Simulation summary

Q: What does r2SCAN on r2SCAN+rVV10 geometries give for a C atom (bonded to 2 H and 2 C; C-C 1.52 to 1.53 Å; one of 2 alike) of intact adsorbed HexSH on dried amorphous SiO2, with strained, exposed Si and 1.4 free OH per nm² (coverage 0.69 per nm²) (remark: one small patch, and a learned potential made the glass; the surface is metastable, as it has a lower form)?
A: The Q_Bader of C (ground state) is 0.14 e, the Bader charge on core-ionised C, counting the hole's positive charge is -1.06 e, the adsorbate Bader electron gain in the core-hole state (overstates charge transfer) is 0.05 and the full span of initial-state C 1s XPS shifts within the set of like atoms (highest − lowest) is 0.14 eV.